Calculated properties

compound & space group & case & method & remark & result \\
\hline
MoS2 & P63/mmc & - & r2SCAN with spin–orbit coupling & - & undoped conductivity over relaxation time (a, 600 K) 3.3e-05 ×10¹⁸ per Ω m s; undoped conductivity over relaxation time (c, 600 K) 2e-05 ×10¹⁸ per Ω m s \\
Ni$_2$Pd$_8$Al & C2/m & - & r2SCAN with spin–orbit coupling & - & magnetic anisotropy constant 0.18 MJ/m³; magnetic anisotropy energy 0.089 meV per magnetic atom; magnetic anisotropy field 1.8 T; magnetic hardness parameter 1.91; bound on the energy product 13 kJ/m³ \\
CaMnSi & P4/nmm & - & r²SCAN & - & Curie Weiss temperature -1870 K \\
KNiAu3(CN)6 & P312 & - & r²SCAN & - & field gradient Vzz (Au) -85.4 ×10²¹ V/m²; field gradient's asymmetry (Au) 0.06; quadrupole coupling size (Au) 1129 MHz; highest NQR line (Au) 565 MHz \\
YAuSi & P63/mmc & 197Au Mössbauer spectrum & r²SCAN & - & quadrupole splitting (Au) 3.73 mm/s; field gradient Vzz (Au) 35.2 ×10²¹ V/m²; field gradient's asymmetry (Au) 0.00 \\
V$_3$Cr$_2$Co & P4/mmm & - & r2SCAN with spin–orbit coupling & - & magnetic anisotropy constant -0.15 MJ/m³; magnetic anisotropy energy -0.011 meV per magnetic atom \\
Sr$_3$BN$_3$ & P4/mmm & B vacancy & r2SCAN with HSE06 band edges & - & zero phonon line (hole capture at charge 0) 0.83 eV \\
Ga$_2$Te$_2$S & Cc & - & r2SCAN+rVV10 & - & rms displacement along one axis at 0 K (Ga) 0.046 Å; rms displacement along one axis at 0 K (Te) 0.040 Å; rms displacement along one axis at 0 K (S) 0.061 Å \\
Ni$_2$PtZn & I4/mmm & - & r²SCAN & - & field gradient Vzz (Pt) -5.35 ×10²¹ V/m²; field gradient's asymmetry (Pt) 0.00 \\
tetragonal Zr$_2$Si(001) deposited on cubic Ag$_2$O(100) & - & - & r2SCAN+rVV10 & this method failed a lab check: work of separation & work of separation 5.59 J/m² \\
La$_3$IrGa & P-1 & - & r²SCAN & - & field gradient Vzz (Ir) -29.9 ×10²¹ V/m²; field gradient's asymmetry (Ir) 0.55; quadrupole coupling size (Ir) 589 MHz; highest NQR line (Ir) 309 MHz \\
Rb$_2$OsCl$_5$F & I4mm & 189Os Mössbauer spectrum & r2SCAN+rVV10 & - & quadrupole coupling (Os) 19.81 mm/s; field gradient Vzz (Os) 27.8 ×10²¹ V/m²; field gradient's asymmetry (Os) 0.00 \\